With r2SCAN molecular dynamics, we obtain for the recoil ejection of Ni from the surface of bare (110) face of Ni (kick along the outward normal to the Ni atom, which has 7 Ni-Ni bonds to the surface and is outermost, 0.68 nm² cell at 0 K, one trajectory after a recoil of 5.728 eV) a sphere-integrated magnetic moment on the Ni after 13.68 fs of 1.09 Bohr magnetons, a sphere-integrated magnetic moment on the Ni after 25.4 fs of 1.15 Bohr magnetons, a sphere-integrated magnetic moment on the Ni after 41.56 fs of 1.27 Bohr magnetons, a sphere-integrated magnetic moment on the Ni after 60.96 fs of 1.44 Bohr magnetons, a sphere-integrated magnetic moment on the Ni after 80.51 fs of 1.50 Bohr magnetons and a sphere-integrated magnetic moment on the Ni after 109.64 fs of 1.56 Bohr magnetons.